Rh2O3 in R-3c, Pt substituting for Rh, 1 in 16 by DFT (PBEsol) => substitution energy 1.79 eV
LiSrSbS3 in P21/c, Co substituting for Li, 1 in 4 by DFT (PBE) => substitution energy 2.87 eV
Al2Cu in P-3m1, Ag substituting for Cu, under +2% of biaxial strain in the (0001) plane ({111} on the underlying cubic axes), 1 in 9 by PBE+rVV10L (remark: doubtful: it includes the strain energy of another functional's geometry) => substitution energy 0.26 eV
diplatinum silicide (Pt$_{2}$Si) in Fmmm, No. 69, $\mathrm{Fe_{Pt}}$ defect, under +1.2% of biaxial strain in the (110) plane, 1 in 16 by SevenNet-0 (machine-learned potential) => substitution energy 0.72 eV
TiTaSi4 in C2, Al substituting for Si (site 4 of 4), 1 in 20 by DFT (PBEsol) (remark: doubtful: it includes the strain energy of another functional's geometry) => substitution energy -0.17 eV
rhombohedral FeF3 in R-3c, O substituting for F, 1 in 24 by DFT (LDA) (remark: not the ground state) => substitution energy 2.02 eV
KY$_{2}$CuS$_{4}$ in Cmcm, No. 63, $\mathrm{N_{S}}$ defect (next to 4 Y), 1 in 16 by DFT (PBEsol) => substitution energy 3.60 eV
CeLaFe2Si2 in P4mm, Ba substituting for La, 1 in 4 by MACE-MPA-0 (machine-learned potential) => substitution energy 1.40 eV
VTiSi$_{2}$ in Cmmm, No. 65, $\mathrm{Hf_{V}}$ defect, 1 in 8 by optB88-vdW (remark: doubtful: it includes the strain energy of another functional's geometry) => substitution energy -0.21 eV
zinc-blende cadmium monosulfide, $\mathrm{Mg_{Cd}}$ defect, 1 in 16 by PBEsol+D3 (remark: doubtful: it includes the strain energy of another functional's geometry) => substitution energy -1.58 eV
Fe$_{2}$CoNi in Pmm2, No. 25, $\mathrm{Al_{Ni}}$ defect (next to 3 Co, 8 Fe and 1 Ni), 1 in 6 by PET-OMat-S (machine-learned potential) => substitution energy -0.77 eV
LiBiPb$_{2}$O$_{6}$ in R3, No. 146, $\mathrm{Zr_{Pb}}$ defect (site 2 of 2), 1 in 6 by SevenNet-0 (machine-learned potential) => substitution energy -7.07 eV